Computed values

HSE06 predicts that ScPt6Ag (P4/mmm) (+0.8% biaxial strain in the (001) plane) has a density of states within about 0.2 eV of the Fermi level of 0.770 states/eV per atom, an energy relative to the unstrained cell of 1.862 meV/atom and a mean in-plane stress, positive in tension of 1.971 GPa.
r2SCAN predicts that SrCoHgGa2 (P4/mmm) has a density of states within about 0.2 eV of the Fermi level of 0.590 states/eV per atom.
r2SCAN predicts that Lu3Ru2Zn4 (C2/m) (lattice fixed to that of La3Ru2Zn4) has a density of states within about 0.2 eV of the Fermi level of 0.503 states/eV per atom, a shear modulus (Hill average) of 17.76 GPa, a Young's modulus (Hill average) of 43.64 GPa, a Poisson's ratio (Hill average) of 0.229, a longitudinal speed of sound in a polycrystal of 2.474 km/s and a transverse speed of sound in a polycrystal of 1.467 km/s.
PBEsol predicts that Fe2CuCo2NiGa2 (P-4m2) has a density of states within about 0.2 eV of the Fermi level of 0.722 states/eV per atom, a spin polarisation near the Fermi level of -46.22 %, a shear modulus (Hill average) of 66.07 GPa, a Young's modulus (Hill average) of 177.5 GPa, an elastic constant C11 of 250.7 GPa and an elastic constant C12 of 125.3 GPa.
mBEEF gives Ti3MnS6 (R-3) a density of states within about 0.2 eV of the Fermi level of 0.343 states/eV per atom, a spin polarisation near the Fermi level of -37.32 % and a largest spin moment on one atom of 3.724 μB.
r2SCAN predicts that Cu2In2SnSb (R3m) (remark: doubtful) has a density of states within about 0.2 eV of the Fermi level of 0.314 states/eV per atom.
r2SCAN gives Ru2Al3 (I4/mmm) (remark: doubtful: the average over energy may be far from the value at the Fermi level itself, and can even change the other way) a density of states within about 0.2 eV of the Fermi level of 0.231 states/eV per atom.
PBEsol+SOC predicts that LaCuO3 (Pm-3m) has a density of states within about 0.2 eV of the Fermi level of 0.229 states/eV per atom.
r2SCAN predicts that L12 NbCo3 (Pm-3m) (-0.8% uniaxial strain along [001]) has a density of states within about 0.2 eV of the Fermi level of 0.767 states/eV per atom, a mean Fermi velocity of 2.954 10⁵ m/s, an energy relative to the unstrained cell of 0.708 meV/atom and a uniaxial stress, positive in tension of -2.245 GPa.
PBEsol gives Nb2CoIr (Pmn2_1) a density of states within about 0.2 eV of the Fermi level of 0.618 states/eV per atom.
PBEsol+SOC gives LuAl2Ga6 (P6/mmm) (remark: doubtful: the k-mesh, or the interpolation on it, may be too coarse) a density of states within about 0.2 eV of the Fermi level of 0.379 states/eV per atom.
optB88-vdW predicts that Pt (R-3m) has a density of states within about 0.2 eV of the Fermi level of 1.804 states/eV per atom and a mean Fermi velocity of 3.606 10⁵ m/s.